{"formula": "a-InGaZnO4", "case": "O atom (bonded to 2 In and 2 Zn; 2.65 Å from the defect) at interstitial H (charge -1; as a hydroxyl; nearest metals In at 2.6 Å, Zn at 2.6 Å, Ga at 2.7 Å, In at 2.7 Å and In at 2.7 Å)", "xc": "HSE06 on r2SCAN geometries", "remark": "such values missed their lab check; a learned potential made the glass; metals trap two of the electrons, and in HSE06 such forms are almost never as stable as charge +1", "nuclear quadrupole coupling constant C_Q of ¹⁷O [MHz]": -3.04}